DFT results

Within ωB97M-V/SMD//B3LYP-D4, the reaction producing ZnBr(OH)(H2O)2 plus Zn(OH)2(H2O)2 from Zn(OH)(OZn(OH)(H2O)2)(H2O)2 and HBr in aqueous medium (1 molar in pure water, molecules treated as undissociated, explicit solvent omitted) (remark: checked against only a few measurements) is found to have a reaction Gibbs energy ΔrG at 25 °C of -69.6 kJ mol⁻¹ and a change in electronic energy on reaction of -48.6 kJ mol⁻¹.
Within PBE0-D3(BJ)/SMD//B3LYP-D4, the aqueous reaction HF + Si(GeH3)3(OSiH3) → SiF(GeH3)2(OSiH3) + GeH4 (undissociated molecules at 1 mol/L in pure water, no explicit solvent) (remark: checked against only a few measurements; the continuum hydrates HF too weakly) is found to have a reaction Gibbs energy ΔrG at 25 °C of -98.7 kJ mol⁻¹.
Within r2SCAN-D4/SMD//B3LYP-D4, the aqueous reaction H3PO4 + SiF(OH)2(NHSiH3) → SiH3(NH2) + SiF(OH)2(OP(O)(OH)2) (undissociated molecules at 1 mol/L in pure water, no explicit solvent) (remark: checked against only a few measurements) is found to have a reaction Gibbs energy ΔrG at 25 °C of -24.4 kJ mol⁻¹.
Within PBE0-D3(BJ)/SMD//B3LYP-D4, the aqueous reaction CH3C(O)OOH + Si(SiH3)3(SiH2OH) → CH3COOH + Si(SiH3)3(OSiH2OH) (undissociated molecules at 1 mol/L in pure water, no explicit solvent) (remark: checked against only a few measurements) is found to have a reaction Gibbs energy ΔrG at 25 °C of -473.3 kJ mol⁻¹.
Within ωB97M-V/SMD//B3LYP-D4, the reaction between H3PO4 and Ti(OH)3(OTiF3) in aqueous solution giving TiF3(OP(O)(OH)2) and Ti(OH)4 (1 molar in pure water, molecules treated as undissociated, explicit solvent omitted) (remark: checked against only a few measurements) is found to have a reaction Gibbs energy ΔrG at 25 °C of 25.0 kJ mol⁻¹ and a change in electronic energy on reaction of 34.2 kJ mol⁻¹.
Within r2SCAN-D4/SMD//B3LYP-D4, the aqueous reaction HF + Ge(OH)3(OGeF2(OH)) → GeF3(OH) + Ge(OH)4 (undissociated molecules at 1 mol/L in pure water, no explicit solvent) (remark: checked against only a few measurements; the continuum hydrates HF too weakly) is found to have a reaction Gibbs energy ΔrG at 25 °C of -14.8 kJ mol⁻¹.
the reaction of Zr(OH)3(OZrF(OH)2) with H2O2 in water to yield ZrF(OH)2(OOH) and Zr(OH)4 (1 molar in pure water, molecules treated as undissociated, explicit solvent omitted) was studied in DLPNO-CCSD(T)/CBS//B3LYP-D4 plus ωB97M-V/SMD solvation (remark: checked against only a few measurements), where its reaction Gibbs energy ΔrG at 25 °C equals 9.0 kJ mol⁻¹.
Within PBE0-D3(BJ)/SMD//B3LYP-D4, the transformation of Sn(OH)3(OSi(OH)3) into Sn(OH)3(OP(O)(OH)2) by aqueous H3PO4 with release of Si(OH)4 (1 molar in pure water, molecules treated as undissociated, explicit solvent omitted) (remark: checked against only a few measurements) is found to have a reaction Gibbs energy ΔrG at 25 °C of -11.4 kJ mol⁻¹.
Within DLPNO-CCSD(T)/CBS//B3LYP-D4 plus ωB97M-V/SMD solvation, HF + SiF3(SiH3) → SiF4 + SiH4 (in water) (1 molar in pure water, molecules treated as undissociated, explicit solvent omitted) (remark: checked against only a few measurements; the continuum hydrates HF too weakly) is found to have a reaction Gibbs energy ΔrG at 25 °C of -133.4 kJ mol⁻¹.
Within PBE0-D3(BJ)/SMD//B3LYP-D4, H2O + GeH2(OH)(SiH3) → GeH2(OH)2 + SiH4 (in water) (1 molar in pure water, molecules treated as undissociated, explicit solvent omitted) (remark: checked against only a few measurements) is found to have a reaction Gibbs energy ΔrG at 25 °C of -22.3 kJ mol⁻¹.
Within PBE0-D3(BJ)/SMD//B3LYP-D4, HCl + Si(OH)2(SiH3)2 → SiCl(OH)2(SiH3) + SiH4 (in water) (1 molar in pure water, molecules treated as undissociated, explicit solvent omitted) (remark: checked against only a few measurements) is found to have a reaction Gibbs energy ΔrG at 25 °C of -107.9 kJ mol⁻¹.
H2O + SiH2(OH)(SiH2OH) → SiH2(OH)2 + SiH3(OH) (in water) (1 molar in pure water, molecules treated as undissociated, explicit solvent omitted) was studied in DLPNO-CCSD(T)/CBS//B3LYP-D4 plus ωB97M-V/SMD solvation (remark: checked against only a few measurements), where its reaction Gibbs energy ΔrG at 25 °C equals -124.3 kJ mol⁻¹.